Q: What does GGA-PBE give for tetragonal ordered LuTa0.5Nb0.5O4 (space group I-4m2)?
A: The energy of mixing from LuNbO4 and LuTaO4 in the I41/amd structure is 0.045 meV/atom.

Task: estimate the GGA-PBE result for trigonal PdNiAl3 (space group P3m1).
Answer: density of states within about 0.2 eV of the Fermi level 0.244 states/eV per atom